DFT results

Calculations on HfSn2O6 [P-31m] (+2.4% uniaxial strain along [0001], other dimensions held) with N12 yield a static relative permittivity of 18.6.

With r²SCAN, we obtain for Bi5SbO8S [P1] a static relative permittivity of 28.5.

Calculations on ScBaF5 [P4/mmm] with r²SCAN (remark: doubtful: two programs disagree under PBEsol) yield a static relative permittivity of 20.3.

Calculations on SrPdO3 [P6322] with SG4 yield a static relative permittivity of 11.0.

With GGA-PBEsol, we obtain for Sn3Mg2O8 [C2/m] a static relative permittivity of 9.7.

Calculations on Pb2BaF6 [Immm] with r²SCAN yield a static relative permittivity of 27.2.

With r²SCAN, we obtain for Zr3HfO8 [P1] a static relative permittivity of 24.7.

With GGA-PBEsol, we obtain for Ba2GeSe4 [Ama2] a static relative permittivity of 12.1.

With r²SCAN, we obtain for SnAg2MgS4 [I-42m] (remark: doubtful) a static relative permittivity of 8.4.

Calculations on AlRb2H5 [P4/mmm] (lattice fixed to that of Cs2AlH5) with r²SCAN yield a static relative permittivity of 28.3.

With GGA-PBEsol, we obtain for Cs2SeCl4Br2 [I4/mmm] ((001)-plane biaxial strain: -3%) a static relative permittivity of 7.5.

Calculations on CoPSe (cobalt phosphoselenide) [P2_13] with r²SCAN yield a static relative permittivity of 23.3.

With r²SCAN+D3(BJ)-ATM, we obtain for CdCa3O4 [Pmmm] ((001)-plane biaxial strain: -1.5%) a static relative permittivity of 13.7.

In experiments on unstrained B (β-B, R-3m), the static permittivity is 13 (at 0.5 MHz). Calculations on α-B [R-3m] (+2.25% uniaxial strain along [11-20], other dimensions held) with GGA-PBEsol yield a static relative permittivity of 9.7.

With GGA-PBEsol, we obtain for ZnCN2 (zinc carbodiimide) [I-42d] a static relative permittivity of 6.9.

Calculations on SrO2 [Cmcm] (-3% uniaxial strain along [100], other dimensions held) with r²SCAN yield a static relative permittivity of 6.3.

Calculations on TlGaF6 [R-3] with r²SCAN yield a static relative permittivity of 7.5.

With GGA-PBEsol, we obtain for CdMg3O4 [Cmmm] a static relative permittivity of 14.1.

Calculations on RhAgCaH6 [F-43m] (-0.75% [001] uniaxial strain) with r²SCAN yield a static relative permittivity of 10.6.

With GGA-PBEsol, we obtain for SrLi4Sb2 [R-3m] a static relative permittivity of 17.0.

Calculations on Ag2Y2Se3S [Cm] (8 GPa) with GGA-PBEsol yield a static relative permittivity of 15.6.

Calculations on Zn3MgSe4 [P-43m] with DFT-LDA yield a static relative permittivity of 9.4.

As measured, unstrained ZnTiO3 (R-3) has a static permittivity of 19 (ceramic, at 10 GHz). With GGA-PBEsol, we obtain for LiNbO3-type zinc metatitanate ((0001)-plane biaxial strain: +1.5%) a static relative permittivity of 42.8.

Calculations on ThAg2Rb2O4 [C2/m] with GGA-PBEsol yield a static relative permittivity of 10.5.